Simulation summary

SevenNet-l3i5 (machine-learned potential) gives CuSnCl3 in Pm (remark: doubtful) a formation energy of -0.79 eV per atom. HSE06 hybrid DFT gives Co4Nb3Ge2Si2 in Immm a formation energy of -0.38 eV per atom. r2SCAN-L gives Sb4SSe5 in C2/m (remark: doubtful: it includes the strain energy of another functional's geometry) a formation energy of -0.20 eV per atom. GGA-PBEsol gives SnMoTiS6 in R3 (remark: doubtful: it includes the strain energy of another functional's geometry) a formation energy of -0.72 eV per atom. HSE06 hybrid DFT gives Sr2SnS3 in C2/c a formation energy of -1.63 eV per atom. r2SCAN meta-GGA predicts that SnIrBa in P4/nmm has a formation energy of -0.52 eV per atom. r2SCAN meta-GGA predicts that NbLi3S2Se2 in Cc has a formation energy of -1.26 eV per atom. PET-OMat-S (machine-learned potential) predicts that ordered Mg0.5Cd0.25Hg0.25Te in I-4 has a formation energy of -0.59 eV per atom. MACE-MPA-0 (machine-learned potential) gives ordered PtSe1.75Te0.25 in P3m1 (remark: doubtful: it includes the strain energy of another functional's geometry) a formation energy of -0.36 eV per atom. r2SCAN meta-GGA gives Ba2Cd4Si3GeO14 in Pm a formation energy of -2.40 eV per atom. r2SCAN meta-GGA predicts that LuLiCl4 in I41/a has a formation energy of -2.35 eV per atom. MS1 predicts that Pb4PdPtSr2 in Amm2 (remark: doubtful: it includes the strain energy of another functional's geometry) has a formation energy of -0.60 eV per atom.